Simulation summary

We ran anisotropic Eliashberg theory in r2SCAN on Ti4NbCN4 (I4/mmm) and found that its anisotropic Eliashberg T_c (r2SCAN) is 15.3 K.
We ran anisotropic Eliashberg theory in r2SCAN on NiCu₄Al₅ intermetallic (C2/m) and found that its anisotropic Eliashberg T_c (r2SCAN) is 0.0 K.
When Ti₃Nb₂CN₄ (R3̄m) is calculated with anisotropic Eliashberg theory in r2SCAN, the anisotropic Eliashberg T_c (r2SCAN) is 18.9 K.
We ran anisotropic Eliashberg theory in r2SCAN on LiBeSc₂Ti₄N₇ (R3m) and found that its anisotropic Eliashberg T_c (r2SCAN) is 10.7 K.
When PdPb₃Bi₂ intermetallic (P4/mmm) is calculated with anisotropic Eliashberg theory in r2SCAN, the anisotropic Eliashberg T_c (r2SCAN) is 5.9 K.
We ran anisotropic Eliashberg theory in r2SCAN on Zr2Ta3C4O (R-3m) and found that its anisotropic Eliashberg T_c (r2SCAN) is 15.8 K.
When the tantalum technetium germanide Ta₂Tc₅Ge₂ (P3m1) is calculated with anisotropic Eliashberg theory in r2SCAN, the anisotropic Eliashberg T_c (r2SCAN) is 0.0 K.
We ran anisotropic Eliashberg theory in r2SCAN on the cobalt beryllium silicide Co₃BeSi₄ (R3̄m) and found that its anisotropic Eliashberg T_c (r2SCAN) is 0.4 K.
We ran anisotropic Eliashberg theory in r2SCAN on La₂Pd₅Au₁₂ intermetallic (R3̄m) and found that its anisotropic Eliashberg T_c (r2SCAN) is 0.0 K.
We ran anisotropic Eliashberg theory in r2SCAN on the hafnium boride HfB (Cmcm) and found that its anisotropic Eliashberg T_c (r2SCAN) is 0.3 K. As measured, HfB (cubic, Fm-3m) has a superconducting temperature of 3.1 K (extra diffraction lines present).
We ran anisotropic Eliashberg theory in r2SCAN on the lanthanum zinc silicide LaZn₂Si₂ (I4/mmm) and found that its anisotropic Eliashberg T_c (r2SCAN) is 1.2 K.
We ran anisotropic Eliashberg theory in r2SCAN on Ti3P2Se (P63/mmc) and found that its anisotropic Eliashberg T_c (r2SCAN) is 0.0 K.